Calculated properties

We ran HSE06 on an oxygen vacancy defect in melt-quenched amorphous silicon-nitrogen-oxygen (40 at.% Si, 40 at.% N and 20 at.% O) (site-averaged) (remark: this method missed its lab check in oxides; a learned potential made the glass; only 6 of 12 sites gave a value) and found that its vertical level above valence band (charge +1 to +2) is -0.50 eV.

When a selenium-on-aluminum substitution in melt-quenched amorphous lanthanum-aluminum-oxygen (20 at.% La, 20 at.% Al and 60 at.% O) (site-averaged) is calculated with HSE06 (remark: this method missed its lab check; a learned potential made the glass; only 3 of 6 sites gave a value), the vertical level above valence band (charge +3 to +2) is 4.52 eV and the vertical level below conduction band (charge +3 to +2) is 0.77 eV.

When a nickel-on-silicon substitution in melt-quenched amorphous silicon-oxygen (33.3 at.% Si and 66.7 at.% O) (site-averaged) is calculated with HSE06 (remark: this method missed its lab check; a learned potential made the glass; HSE06 spreads holes too much in silica), the vertical level above valence band (charge +1 to 0) is 2.14 eV, the vertical level below conduction band (charge +1 to 0) is 5.35 eV, the vertical level above valence band (charge 0 to -1) is 3.84 eV and the vertical level below conduction band (charge 0 to -1) is 3.65 eV.

When a chlorine-on-nitrogen substitution in melt-quenched amorphous silicon-nitrogen-oxygen (36.4 at.% Si, 18.2 at.% N and 45.5 at.% O) (site-averaged) is calculated with HSE06 (remark: this method missed its lab check in oxides; a learned potential made the glass; HSE06 spreads holes too much in silica), the vertical level above valence band (charge -1 to 0) is 2.40 eV and the vertical level below conduction band (charge -1 to 0) is 3.09 eV.

When a palladium-on-titanium substitution in melt-quenched amorphous titanium-oxygen (33.3 at.% Ti and 66.7 at.% O) (site-averaged) is calculated with HSE06 (remark: this method missed its lab check; a learned potential made the glass; only 3 of 6 sites gave a value), the vertical level above valence band (charge -2 to -3) is 4.30 eV and the vertical level below conduction band (charge -2 to -3) is -0.07 eV.

When a nitrogen-on-oxygen substitution in melt-quenched amorphous indium-oxygen (40 at.% In and 60 at.% O) (site-averaged) is calculated with HSE06 (remark: this method missed its lab check; a learned potential made the glass), the vertical level above valence band (charge 0 to +1) is -0.04 eV, the vertical level below conduction band (charge 0 to +1) is 2.12 eV, the vertical level above valence band (charge -1 to 0) is 0.56 eV and the vertical level below conduction band (charge -1 to 0) is 1.56 eV.

When a cobalt-on-hafnium substitution in melt-quenched amorphous hafnium-oxygen (33.3 at.% Hf and 66.7 at.% O) (site-averaged) is calculated with HSE06 (remark: this method missed its lab check; a learned potential made the glass), the vertical level above valence band (charge -2 to -1) is 0.91 eV, the vertical level below conduction band (charge -2 to -1) is 4.71 eV, the vertical level above valence band (charge -3 to -2) is 3.67 eV and the vertical level below conduction band (charge -3 to -2) is 1.92 eV.

We ran HSE06 on interstitial Co in amorphous Si3N4 (mean over sites) (remark: this method missed its lab check in oxides; a learned potential made the glass) and found that its vertical level above valence band (charge 0 to +1) is 1.23 eV and its vertical level below conduction band (charge 0 to +1) is 2.94 eV.